Calculated properties

- amorphous InGaZnO₄ with a surface OH density of 6.9 nm⁻², Si atom (in ClH2Si; bonded to 2 H and Cl, and to O of the surface) of reacted SiH2Cl2 (split into ClH2Si (on O) and Cl (on Ga)), adsorbate coverage of 0.86 per nm²: HSE06 ΔSCF on r2SCAN+rVV10 geometries (remark: not checked against measurements; one small patch, and a learned potential made the glass; the surface is metastable, as it has a lower form; other products may be lower) core-level Si 2p3/2 binding-energy shift (relative to Si bonded to 2 H and 2 Cl in gaseous SiH2Cl2) -2.03 eV